Computed values

Within r2SCAN+rVV10, Hf1 Nb1 Se8 Zr2 (space group C2/m, No. 12) ((100) plane strained biaxially by +2%, remaining dimensions unchanged) is found to have a N(E) within ~0.4 eV of E$_F$ of 0.361 states/eV per atom, a strain energy of 6.400 meV/atom and a mean in-plane normal stress in the tension-positive convention of 1.975 GPa.
Within LDA, Ca4 Sc1 Se6 Y1 (space group C2/m, No. 12) is found to have a N(E) within ~0.4 eV of E$_F$ of 0.389 states/eV per atom.
Within HSE06+D3(BJ), Pt5 S3 Se5 Te2 (space group P3m1, No. 156) (remark: doubtful: it relaxed to a cell whose proportions differ from the given one's by over 8%) is found to have a N(E) within ~0.4 eV of E$_F$ of 0.188 states/eV per atom.
C3 Mo1 Nb1 Ta1 (space group P4mm, No. 99) was studied in PBEsol, where its N(E) within ~0.4 eV of E$_F$ equals 0.440 states/eV per atom, its polycrystalline shear modulus in the Voigt-Reuss-Hill approximation equals 195.5 GPa, its E$_{VRH}$ equals 492.2 GPa, its elastic stiffness c11 equals 601.5 GPa, its elastic stiffness c12 equals 289.7 GPa and its elastic stiffness c13 equals 129.0 GPa.